First-principles data

Within r2SCAN+rVV10, a top Zr atom (originally bonded to 6 O) carrying 4 OiPr (the surface has 4 H on its O atoms) on bare monoclinic ZrO2(-111) (1.33 nm² cell) (remark: a state may be metastable) is found to have a Zr Bader charge of 2.67 e, a total ligand charge by Bader partitioning of -2.72 e, an outward shift of the Zr atom of 1.93 Å, a shortest bond distance from the Zr atom to the surface of 2.01 Å and a remaining back-bond count of the Zr atom to the surface of 2.
Within harmonic transition-state theory on optB88-vdW//rev-vdW-DF2, the reaction TiCpCl3* → TiCl3* + (Cp)* on Al-terminated Al3Ti(110) precovered with 7.1 CH3 per nm² (1.4 nm² cell) (remark: the same calculation in rev-vdW-DF2 missed its lab check on clean surfaces' barriers; the layer has a lower arrangement that the search missed; the program warned about an electronic state; the layer rearranges into a lower form than its reference; the search may have missed a lower arrangement of the layer; the layer is metastable; only an estimate, as no saddle converged; may be too fast, as any rise to the separated fragments isn't counted) is found to have a log10 of the reactive sticking probability at 300 °C, assuming no blocking by the layer of -31.2.
The C–Zn complex (C_O–Zn_Ga) in monoclinic gallium sesquioxide (charge 0, at a 3-fold site of O and a 4-fold site of Ga, C1 symmetry, local vibrational mode: the only one, mainly a stretch of O-C) was studied in DFT (r2SCAN) (remark: its lab check passed, but had no case like this; may lie within the host's longitudinal optical band), where its harmonic vibrational frequency equals 833 cm^-1 and its harmonic wavenumber after ¹⁶O → ¹⁸O isotopic substitution of one oxygen atom 1.48 Å from the defect's carbon equals 821 cm^-1.
Within r2SCAN+rVV10, wurtzite AlN with substitutional Si (4.17% of cations) and substitutional C (4.17% of anions) (zero stress, one Al₄₆Si₂C₂N₄₆ SQS supercell, best unconstrained minimum-energy path found for switching 48 f.u.) (remark: not checked against measurements) is found to have a switching barrier Eb of 91.5 meV per formula unit.
atomic O adsorbed on Mo(321) precovered with 7.8 O per nm² (1.67 nm² cell) was studied in r2SCAN+rVV10//rev-vdW-DF2 (remark: the same calculation in rev-vdW-DF2 missed its lab check on clean surfaces; the layer rearranges into a higher form than its reference, and a lower one may exist; the clean surface's cell may differ in width), where its ΔE_ads relative to the clean surface (positive = weaker adsorption) equals 0.41 eV.
Within PBE0-D3(BJ) on r2SCAN+rVV10 geometries, the reaction Mg-O + HF → Mg-F + H-O of one molecule with one Mg-O bond in amorphous CaMgSi₂O₆ network (at one 1.92 Å bond picked for a low transition state, with the attacked Mg bonded to 5 O, and the leaving O to 1 Si, 1 Mg and 1 Ca at angles of 119° and 131° to the bond) (remark: a learned potential made the glass) is found to have a theoretical HOMO–LUMO gap at Γ of the initial molecule-free cell of 6.59 eV.
Within harmonic transition-state theory on RPBE//rev-vdW-DF2, dissociation of adsorbed Zr(CH₃)₂ into adsorbed Zr(CH₃) and CH₃ on the Al-terminated (110) surface of D0₂₃ ZrAl₃ (remark: the saddle has no imaginary mode on a rigid slab) is found to have a base-10 logarithm of the forward reaction rate constant in s⁻¹ at 200 °C of 6.1, a base-10 logarithm of the forward reaction rate constant in s⁻¹ at 300 °C of 7.6, a base-10 logarithm of the forward reaction rate constant in s⁻¹ at 400 °C of 8.7 and a log10 of the site-normalized backward rate constant in s⁻¹ at unit coverages, 300 °C of 6.7.
A C interstitial defect in MoN (molybdenum mononitride) in Pnma, no. 62 (metastable kick-out configuration, C on an N site with that N pushed out, coordinated by 1 N, N relaxed off-lattice, 0.52 Å from nearest ideal N site) was studied in PBEsol on rescaled r2SCAN geometries (remark: not checked against measurements), where its energy relative to r2SCAN's most stable site (C next to 6 Mo, host N displaced off the lattice sites), without zero-point energy equals 0.36 eV.
Within optB88-vdW on rev-vdW-DF2 geometries, an ordered monolayer of the phosphonic acid C11H23O3P (R-PO(OH)2 → RPO3H* + H*, R = undec-10-enyl, H* on a surface anion) on clean AlN(101̄0) surface (areal density 2.59 nm⁻², 2-molecule supercell) (remark: not checked against measurements; protons moved, so the layer isn't quite the equation's product) is found to have an energy of reaction per attached molecule starting from the unfunctionalised substrate and the gas (negative if downhill) of -7.72 eV.
Within harmonic transition-state theory on rev-vdW-DF2, the reaction AlH3(N(CH3)3)* → AlH3* + N(CH3)3* on Al/Sc-terminated Al3Sc(111) precovered with 6.9 Cl per nm² (slab area 1.16 × 10⁻¹⁴ cm² per cell) (remark: this method missed its lab check on clean surfaces' barriers; an adsorbed state may be short-lived; it may split as it lands; only an estimate, as no saddle converged; may be too fast, as any rise to the separated fragments isn't counted) is found to have a base-10 logarithm of the forward reaction rate constant in s⁻¹ at 200 °C of 6.6, a base-10 logarithm of the forward reaction rate constant in s⁻¹ at 300 °C of 7.8 and a base-10 logarithm of the forward reaction rate constant in s⁻¹ at 400 °C of 8.7.
Within HISS, an oxygen vacancy close to the interface between amorphous SiO₂ and (2̄01) β-Ga₂O₃ (6.1 Å into the β-Ga₂O₃ layer from interface 2, site with 4 gallium neighbours) (remark: one site in one model; a metastable level in HSE06; not converged with the cell's size; an unsure charge correction; the same calculation in HSE06 missed its lab check) is found to have a defect transition energy (+2/+1) measured upward from the top of the β-Ga₂O₃ valence band of 4.10 eV.
Within ωB97M-V/C-PCM//B3LYP-D4, the aqueous cleavage of the Si-Ge bond of Si(OH)2-Ge on an edge of a ten-atom cage cut from silicon and capped with H, as on a (100) face, with Si elsewhere (a cluster model of SiGe) by F⁻ (3 further explicit waters, etchant at 1 mol/L, associative path) (remark: this method missed its lab check; the change with temperature is unreliable; ωB97M-V's barriers for Ge and SiGe are far above those from measured etch rates) is found to have a base-10 logarithm of the per-bond Eyring rate in s⁻¹ at 80 °C and an etchant concentration of 1 mol L⁻¹ of 7.0.
the entrance-channel complex of the gas-phase Hf(NH₂)₃F + NH₃ → Hf(NH₂)₄ + HF protolysis (total electron spin 0) was studied in ωB97X-D3(BJ), where its scissile Hf–F bond distance equals 1.96 Å, its Mayer bond order of the Hf–F bond broken in the reaction equals 0.91, its scissile H–N bond distance equals 1.02 Å, its Mayer bond order of the H–N bond broken in the reaction equals 0.98, its Hf-N bond distance (bond that forms during the reaction) equals 2.46 Å and its MBO(Hf–N) for the bond formed during the reaction equals 0.27.
Within TASK on r2SCAN geometries, MgZnO2 (Pmc21) with Ce on 3.12% of the Zn sites (6.6×10²⁰ cm⁻³) (ordered alloy, periodic array of neutral dopants, at the undoped r2SCAN lattice, no spin-orbit coupling) (remark: not checked against measurements) is found to have a mean energy of the second-lowest majority-spin Ce f level in the conduction band (above the valence band edge) of 4.55 eV, a bottom of the second-lowest majority-spin Ce f level in the conduction band (above the valence band edge) of 4.41 eV, a top of the second-lowest majority-spin Ce f level in the conduction band (above the valence band edge) of 4.59 eV, a filling of the second-lowest majority-spin Ce f level in the conduction band of 3.0 % and a share on Ce of the second-lowest majority-spin Ce f level in the conduction band of 60 %.
Within HSE06 on r2SCAN+rVV10 geometries, w-Zn₀.₆₇Mg₀.₃₃O with 4.17% Se on the anion sublattice (zero stress, one Zn₃₂Mg₁₆O₄₆Se₂ SQS supercell, best unconstrained minimum-energy path found for switching 48 f.u.) is found to have a theoretical energy band gap (at the transition state) of 3.0 eV.
Within r2SCAN+rVV10, RuCp2 adsorbed on GaN(10-10), with one OH on each top Ga and one H on each top N (adsorbed without dissociation, 1.01/nm²) is found to have an E_def(surface) of 0.09 eV, an adsorbate strain energy (distortion/interaction analysis) of 0.01 eV, a ΔE_int of the deformed adsorbate and slab of -0.72 eV and a nonlocal dispersion component of E_ads of -0.47 eV.